Simulation summary

r²SCAN gives BaSrCuAsO [Pm] a V/N of 22.9 Å3/atom. HSE gives CrGeO₄ [I4₁md, no. 109] a V/N of 9.3 Å3/atom. GGA-PBEsol gives Ir₃ZrMg₂ [Cmmm, no. 65] a V/N of 15.5 Å3/atom. GGA-PBEsol predicts that SnGe₂Se₆ [C2/c, no. 15] has a V/N of 27.6 Å3/atom.